Computed values

Calculations on Ba$_2$SrAg$_6$ [P6/mmm] with r²SCAN yield a states at the Fermi level of 0.34 per eV per atom.
Calculations on La$_3$Cu$_2$Ga$_4$ [C2/m] with r²SCAN yield a states at the Fermi level of 0.64 per eV per atom.
With r²SCAN, we obtain for SrCaGa$_2$Sn$_2$ [P6$_3$/mmc] a states at the Fermi level of 0.093 per eV per atom.
Calculations on CaLa$_5$S$_6$ [C2/m] with r²SCAN+rVV10 yield a states at the Fermi level of 0.44 per eV per atom.
Calculations on Rh2Pt9Ag [P4/mmm] with r²SCAN yield a states at the Fermi level of 1.35 per eV per atom.
With r²SCAN, we obtain for CoNiPt [I4mm] a states at the Fermi level of 0.74 per eV per atom.
Calculations on La2Ru2Ir3B4 [Fmmm] with r²SCAN yield a states at the Fermi level of 0.56 per eV per atom.
Calculations on Hf$_3$AuC [Cmcm] with r²SCAN yield a states at the Fermi level of 0.43 per eV per atom.
With r²SCAN, we obtain for EuOs$_2$P$_2$ [I4/mmm] a states at the Fermi level of 0.47 per eV per atom.
Calculations on ScMn$_2$Pd$_5$ [I4/mmm] with r²SCAN yield a states at the Fermi level of 0.34 per eV per atom.
With r²SCAN+rVV10, we obtain for LiAg5Br8 [I-4] a states at the Fermi level of 0.60 per eV per atom.
With r²SCAN, we obtain for V$_3$Sb$_2$ [C2/m] a states at the Fermi level of 0.48 per eV per atom.
With r²SCAN, we obtain for Y$_{11}$In$_6$Si$_4$ [I4/mmm] a states at the Fermi level of 0.44 per eV per atom.
With r²SCAN, we obtain for CuZnAl [Pnma] a states at the Fermi level of 0.28 per eV per atom.
Calculations on Y$_2$Ni$_4$InGa$_3$ [P-4m2] with r²SCAN yield a states at the Fermi level of 0.71 per eV per atom.
With r²SCAN, we obtain for MoMn$_2$Pd$_9$ [P4/mmm] a states at the Fermi level of 0.60 per eV per atom.
Calculations on Pd$_4$PtSb$_2$ [P4/mmm] with r²SCAN yield a states at the Fermi level of 0.56 per eV per atom.
Calculations on VNi$_2$Al$_3$ [P4/mmm] with r²SCAN yield a states at the Fermi level of 0.33 per eV per atom.
With r²SCAN, we obtain for Y$_2$Mg$_{17}$ [R-3m] a states at the Fermi level of 0.39 per eV per atom.
Calculations on AgAu$_5$Zn$_4$ [P4/mmm] with r²SCAN yield a states at the Fermi level of 0.24 per eV per atom.
Calculations on Sr$_2$MgAg$_3$Sb$_4$ [P-4m2] with r²SCAN+rVV10 yield a states at the Fermi level of 0.11 per eV per atom.
With r²SCAN, we obtain for Pd$_9$Cu$_2$Sb [P4/mmm] a states at the Fermi level of 0.78 per eV per atom.
With r²SCAN, we obtain for W$_4$Ir$_5$Ga [P4/mmm] a states at the Fermi level of 0.35 per eV per atom.
With r²SCAN, we obtain for Ca$_2$MnGaSe$_5$ [Cmc2$_1$] a states at the Fermi level of 0.19 per eV per atom.
Calculations on NaAg$_2$IrBr$_8$ [P-1] with r²SCAN+rVV10 yield a states at the Fermi level of 0.23 per eV per atom.
Calculations on Pt$_5$CdAs [P4/mmm] with r²SCAN yield a states at the Fermi level of 0.41 per eV per atom.
With r²SCAN, we obtain for CrGe [P2$_1$3] a states at the Fermi level of 0.36 per eV per atom.
Calculations on Sr3Al4Sn2 [P-62m] with r²SCAN yield a states at the Fermi level of 0.38 per eV per atom.
Calculations on FeCu2Zn [P4mm] with r²SCAN yield a states at the Fermi level of 0.37 per eV per atom.
Calculations on AgPdTe$_2$ [Pmma] with r²SCAN yield a states at the Fermi level of 0.48 per eV per atom.
Calculations on La$_5$BiSb$_4$ [Immm] with r²SCAN+rVV10 yield a states at the Fermi level of 0.075 per eV per atom.
Calculations on Ti$_5$Ir$_4$Cu [P4/mmm] with r²SCAN yield a states at the Fermi level of 0.99 per eV per atom.